compound & space group & case & theory & remark & result \\
\hline
MnZn2As2 & R-3m & double counting: following, bands: r2scan, kelvin: 600 & r2SCAN+DMFT at 600 K, paramagnetic & - & largest long-lived local moment along one axis in paramagnetic DMFT 4.75 μ_B; highest DMFT-calculated instantaneous local moment along the quantization axis 4.77 μ_B \\
MnSnVO6 & P2_1 & - & r2SCAN+U+rVV10 & - & mass per unit volume 5.52 g/cm3; energy above the lowest-energy combination of other phases 26 meV per atom \\
MnRhB & Amm2 & - & r2SCAN & - & modulus of rigidity (G) 85 GPa; Young's modulus of elasticity 225 GPa \\
Sc3Si4Bi3 & C2/m & - & r2SCAN+rVV10 & - & net magnetization 0.00 μB/atom \\
Ba2LaRuNb4O15 & P4/mbm & double counting: following, bands: pbesol, kelvin: 600 & PBEsol+DMFT at 600 K, paramagnetic & - & energy gap from paramagnetic DMFT 0.0 eV; mass enhancement m*/m from DFT+DMFT 1.45; coefficient of the T-linear electronic heat capacity per formula unit in DMFT 8.2 mJ/(mol K²); largest long-lived local moment along one axis in paramagnetic DMFT 0.33 μ_B; highest DMFT-calculated instantaneous local moment along the quantization axis 1.37 μ_B \\
ScVAsSe2 & P2/m & - & r2SCAN+rVV10 & the magnetic order is undecided & net magnetization 0.07 μB/atom \\
K2Mn7Fe4O20(OH)2 & C2/m & (101)-oriented surface & r2SCAN+U & may be polar & E_surf 1.03 J/m2 \\
AlSi2Bi & Pmm2 & - & r2SCAN+rVV10 & - & net magnetization 0.00 μB/atom \\
CaIr5Si3 & Cmcm & - & r2SCAN & - & calculated band-gap energy 0.00 eV \\
SnC & P21/m & - & r2SCAN+rVV10 & - & cell volume per atom 22.3 Å³/atom \\
FeNiSi & Pnma & - & PBEsol & - & largest site-resolved magnetic moment 1.43 μ_B; μ_0M_s 0.54 T; absolute DOS spin polarization at EF 70 %; energy of the lowest non-ferromagnetic order relative to the ferromagnetic state 34 meV per magnetic atom \\
NdMnN2 & Pmmn & - & r2SCAN & - & formation energy from the elements -1.14 eV/atom \\